First-principles data

Compound, Space group, Method, Result
ScNb6Sn5, R-3m, r²SCAN, resistivity times mean free path along worst axis 94.3 ×10⁻¹⁶ Ω m²
TlRuF5, C2/c, r²SCAN, nearest neighbours (Ru–F) 1.88 Å; nearest neighbours (Tl–F) 2.67 Å
BiGaIn2, P4/mmm, r2SCAN+rVV10, states at the Fermi level per eV per atom of its element (In 5s) 0.13; states at the Fermi level per eV per atom of its element (In 5p) 0.25; states at the Fermi level per eV per atom of its element (Ga 4s) 0.088; states at the Fermi level per eV per atom of its element (Ga 4p) 0.35; states at the Fermi level per eV per atom of its element (Bi 6s) 0.034; states at the Fermi level per eV per atom of its element (Bi 6p) 0.43
Cs2Y2USe6, C2/m, r2SCAN+rVV10, electron density of states mass 8.5 m_e; effective density of conduction states at 300 K 6.2e+20 per cm³; distance to the next conduction band of its spin 0.01 eV; hole mass 9.5 m_e; hole density of states mass 8.3 m_e; effective density of valence states at 300 K 6e+20 per cm³
AuBi4Pd2, R-3m, r2SCAN+rVV10, nearest neighbours (Pd–Au) 2.77 Å; nearest neighbours (Pd–Bi) 2.81 Å
Mg3Ni2Y2, C2/m, r²SCAN, resistivity times mean free path along worst axis 20.8 ×10⁻¹⁶ Ω m²
F6Fr2KPb, Fm-3m, r²SCAN, volume 22.1 Å³ per atom
La4N2P, Cmcm, r²SCAN, states at the Fermi level 0.48 per eV per atom
H2O7Ti3, C2/m, r2SCAN + spin-orbit coupling, valence spin splitting 0.00 meV; valence spin splitting coefficient α 0.00 eV Å; conduction spin splitting 0.00 meV; conduction spin splitting coefficient α 0.00 eV Å
CFe2Ge2ScZr, Cm, r²SCAN, "electrons per atom (filled shells, Sc 3d) 1.9; band centre from the Fermi level (filled shells, Sc 3d) -2.46 eV; electrons per atom (filled shells, Zr 4d) 3.1; band centre from the Fermi level (filled shells, Zr 4d) -2.87 eV; electrons per atom (filled shells, Fe 3d) 6.7; band centre from the Fermi level (filled shells, Fe 3d) -3.05 eV"
Nb4CN, C2/m, r²SCAN, volume 13.9 Å³ per atom
O2SSrZr, P4mm, r²SCAN, distance to the next valence band 0.00 eV
InPd2Sr, Pmma, r²SCAN, "electrons per atom (filled shells, Pd 4d) 9.5; band centre from the Fermi level (filled shells, Pd 4d) -2.69 eV; electrons per atom (filled shells, In 5s) 1.4; band centre from the Fermi level (filled shells, In 5s) -5.48 eV; electrons per atom (filled shells, In 5p) 2.3; band centre from the Fermi level (filled shells, In 5p) -2.09 eV"
IrLa, P63/mmc, r²SCAN, plasma frequency 3.33 eV; rms Fermi velocity 5.50 ×10⁵ m/s; resistivity times mean free path 26.6 ×10⁻¹⁶ Ω m²; lowest plasma frequency 3.19 eV; highest plasma frequency 3.58 eV; resistivity times mean free path along best axis 23.6 ×10⁻¹⁶ Ω m²
AlAuLa, Imm2, r²SCAN, plasma frequency 2.98 eV; rms Fermi velocity 4.00 ×10⁵ m/s; resistivity times mean free path 24.3 ×10⁻¹⁶ Ω m²; lowest plasma frequency 2.68 eV; highest plasma frequency 3.21 eV; resistivity times mean free path along best axis 23.3 ×10⁻¹⁶ Ω m²
CuMg2Se3, P63/mcm, r²SCAN, shear modulus 21.8 GPa; Young's modulus 58.5 GPa; Poisson ratio 0.34; density 4.55 g/cm³; hydrostatic bulk modulus 61.5 GPa; universal anisotropy index 0.46
C13H9ClO4, P21, r2SCAN + spin-orbit coupling, r2SCAN gap with the coupling 2.18 eV
Ag2GeTe4, I-42m, r2SCAN+rVV10, field gradient Vzz (Te) 34.9 ×10²¹ V/m²; field gradient's asymmetry (Te) 0.49
LaPd4Sn2Sr, P-6m2, r²SCAN, colour CIELAB (L*) 68; colour CIELAB (a*) 2; colour CIELAB (b*) 3; colour CIELAB (C*) 3
Cs2Li2CeSe4, C2/m, r2SCAN + spin-orbit coupling, r2SCAN gap with the coupling 0.82 eV
Al2S2Se2Zn, C2, r²SCAN, field gradient Vzz (S) -8.18 ×10²¹ V/m²; field gradient's asymmetry (S) 0.18; quadrupole coupling size (S) 13.7 MHz; highest NQR line (S) 6.90 MHz
Br6In2LaRb, R3, r2SCAN+rVV10 shifted to the HSE06 gap, refractive index at 589 nm (across c) 2.01; refractive index at 589 nm (along c) 1.98
GePt9Sn2, P4/mmm, r²SCAN, unscreened plasma energy of free electrons 2.38 eV; least unscreened plasma energy over polarisations 2.33 eV; lowest plasmon 22.67 eV; sunlight absorbed by an opaque piece 43 %; daylight through a 10 nm film 9 %; width of hyperbolic range 0.00 eV
Ca4ZnIn2, R-3m, r²SCAN, interband ε2 (0.5 eV) 53; interband ε2 (0.75 eV) 38; interband ε2 (1 eV) 30; interband ε2 (1.25 eV) 21; interband ε2 (1.5 eV) 17; interband ε2 (2 eV) 12